a-InGaZnO₄ at a low density of 4.75 g/cm³, O atom (bonded to 1 In, 1 Ga and 1 Zn; 2.41 Å from the defect) at an O vacancy (charge +2; the missing O was bonded to 1 In and 2 Ga; nearest metals Ga at 1.9 Å, Ga at 2.0 Å, In at 2.4 Å, Ga at 3.3 Å and Ga at 3.5 Å)
functional: HSE06 on r2SCAN geometries
remark: such values missed their lab check; a learned potential made the glass
nuclear quadrupole coupling constant C_Q of ¹⁷O: 4.37 MHz